Calculated properties

1. TiAl (space group P4/mmm), isolated [001] wire in vacuum, 0.63 nm in diameter,, indices of the four-atom cell, 8 atoms per repeat, as Al4Ti4, 300 K, current along the wire: r2SCAN (remark: not checked against measurements; magnetic here, unlike the bulk, perhaps spuriously) ballistic conductance Gb with EF shifted by -0.2 eV 2.70 G₀, ballistic conductance Gb with EF shifted by -0.1 eV 2.05 G₀, ballistic conductance Gb with EF shifted by +0.1 eV 2.97 G₀, ballistic conductance Gb with EF shifted by +0.2 eV 2.82 G₀
2. the gas-phase dissociative ionization e⁻ + GaCl2(NHtBu) → GaCl2 + NHtBu⁺ (rearranged) + 2 e⁻: PBE0-D3(BJ)//ωB97X-D3(BJ) (remark: not checked against measurements) thermochemical reaction threshold ΔE(0 K) 8.26 eV
3. 1L-GeS in the SnS-type phase, at +2% strain along the zigzag axis with the other axis held, in a form with the cell's two metals shifted opposite ways, on the polar form's lattice: PBEsol (remark: not checked against measurements) ΔE vs. the polar structure 88.27 meV per 4-atom cell
4. gas-phase dissociative ionization e⁻ + In(allyl)Me → In(allyl) + CH3⁺ + 2 e⁻: ωB97M-V//ωB97X-D3(BJ) (remark: not checked against measurements; a structure keeps a stray imaginary mode) thermochemical reaction threshold ΔE(0 K) 10.60 eV